Simulation summary

Ba3PtSb2 in Pnma | r²SCAN, harmonic | root-mean-square displacement of Sb along one axis at 298 K by r2SCAN 0.1135 Å
Sb2Te2S in R-3m, element: Sb | r²SCAN+rVV10, harmonic | root-mean-square displacement of Sb along one axis at 298 K by r2SCAN 0.124 Å